Formula  Space group  Method  Remark  Result
SiTeO₅  Pna2₁  r2SCAN+rVV10  -  D_calc 4.28 g cm⁻³; signed distance to the hull of all other phases (positive above) 77 meV per atom; E_coh 4.89 eV per atom
MoTcP2  P63/mmc  r2SCAN meta-GGA  -  computed bandgap energy 0.00 eV
MnRhBe2  Fm-3m  r2SCAN meta-GGA  -  B0 176 GPa
CsNbN₂  Fd-3m  HSE06 hybrid DFT  -  E_f -0.85 eV per atom
Sc₅Zr₂S₈  I4/mmm  r2SCAN+rVV10  -  B0 106 GPa
Ta₂Fe₁₁Al₁₃  P1  the learned potential PET-OMATPES, at its own relaxed structure and not DFT's  -  volume after relaxation with a machine learning potential 13.48 Å³/atom; MLFF-predicted E_form after MLFF relaxation -0.173 eV per atom; machine-learned force field energy above the hull of competing phases at MLFF-optimised geometries 107 meV per atom
FeGa2Sn  Pm  r2SCAN meta-GGA  -  maximum on-site magnetic moment 2.74 μB; μ0M 0.36 T; magnitude of the spin polarisation P at the Fermi energy 5 %
RhVS₄  P4₁22  r2SCAN+rVV10  the magnetic order is undecided  maximum on-site magnetic moment 0.09 μB; μ0M 0.00 T; magnitude of the spin polarisation P at the Fermi energy 45 %; energy gain of the FM state over the most stable alternative spin configuration 0.3 meV per magnetic atom